compound	symmetry	theory	result
hexagonal Sb2Te	P-3m1	r2SCAN	plasmonic quality factor −ε1/ε2 at 300 nm 1.12; spectral reflectance at 300 nm 64 %; daylight transmittance at a film thickness of 10 nm 9 %; reflectance difference between polarizations at 300 nm 2 points
LiPbSb	P42/mmc	r2SCAN	plasmonic quality factor −ε1/ε2 at 300 nm 2.40; spectral reflectance at 300 nm 72 %; daylight transmittance at a film thickness of 10 nm 21 %
Ca3Mg4Si4	Immm	r2SCAN	plasmonic quality factor −ε1/ε2 at 300 nm 0.67; spectral reflectance at 300 nm 61 %; daylight transmittance at a film thickness of 10 nm 15 %; reflectance difference between polarizations at 300 nm 7 points
LiSr2Ge3	Fmmm	r2SCAN	plasmonic quality factor −ε1/ε2 at 300 nm 0.03; spectral reflectance at 300 nm 41 %; daylight transmittance at a film thickness of 10 nm 33 %
SrCaPb	P63/mmc	r2SCAN	plasmonic quality factor −ε1/ε2 at 300 nm 0.48; spectral reflectance at 300 nm 46 %; daylight transmittance at a film thickness of 10 nm 17 %; reflectance difference between polarizations at 300 nm 6 points